Simulation summary

formula & case & functional & remark & thermochemical threshold energy at 0 K [eV] \\
\hline
gas-phase dissociative ionization e⁻ + Te(OH)(OiPr) → Te(OiPr) + OH⁺ + 2 e⁻ & - & r2SCAN-D4//ωB97X-D3(BJ) & not checked against measurements & 15.76 \\
gas-phase DEA pathway of Mo(CO)(PH3) with Mo(PH3)⁻ as the ionic fragment and CO as the neutral fragment & - & PBE0-D3(BJ)//ωB97X-D3(BJ) & not checked against measurements; a ground state's spin is unsure; the neutral has a lower form & 1.28 \\
gas-phase dissociative electron attachment e⁻ + (SiMe2OMe)2O → CH3Si(O)(CH3)OSi(CH3)2OCH3 + CH3⁻ & parent molecule: 1,3-dimethoxytetramethyldisiloxane & r2SCAN-D4//ωB97X-D3(BJ) & not checked against measurements & 3.75 \\
gas-phase dissociative ionization e⁻ + Sb(iPr)Cl2 → Sb(iPr)Cl⁺ + Cl + 2 e⁻ & - & CCSD(T)//ωB97X-D3(BJ) & not checked against measurements & 11.18 \\
gas-phase dissociative ionization e⁻ + AlMe3(NCMe) → AlMe3⁺ + MeCN + 2 e⁻ & NCMe: acetonitrile & r2SCAN-D4//ωB97X-D3(BJ) & not checked against measurements & 9.43 \\
reaction IrCl(OH)(g) + e⁻ → IrCl(g) + OH⁻(g) & - & ωB97M-V//ωB97X-D3(BJ) & not checked against measurements & 2.07 \\
gas-phase dissociative ionization e⁻ + C5Me5 → C10H14⁺ (SMILES C=C1C(C)=C(C)C(C)=C1C) + H + 2 e⁻ & parent molecule: pentamethylcyclopentadienyl radical & ωB97M-V//ωB97X-D3(BJ) & not checked against measurements & 9.27 \\
gas-phase dissociative electron attachment e⁻ + PtHMe3 → PtMe3⁻ + H & - & r2SCAN-D4//ωB97X-D3(BJ) & not checked against measurements & 0.54 \\
gas-phase dissociative electron attachment e⁻ + c-C4F6 → C4F5⁻ (SMILES F[C]1C(F)=C(F)C1(F)F) + F & parent molecule: hexafluorocyclobutene & ωB97M-V//ωB97X-D3(BJ) & not checked against measurements & 2.89 \\
gas-phase dissociative ionization e⁻ + Co(NH2)(chd) → Co(chd)⁺ + NH2 + 2 e⁻ & chd: 1,3-cyclohexadiene & ωB97M-V//ωB97X-D3(BJ) & not checked against measurements; a ground state's spin is unsure & 9.14 \\
gas-phase ion-pair formation e⁻ + BMeI → BMe⁺ + I⁻ + e⁻ & - & r2SCAN-D4//ωB97X-D3(BJ) & not checked against measurements & 8.28 \\
gas-phase EI fragmentation pathway WCl$_{4}$ + e⁻ → WCl$_{3}$ + Cl⁺ + 2e⁻ & - & PBE0-D3(BJ)//ωB97X-D3(BJ) & not checked against measurements & 16.82 \\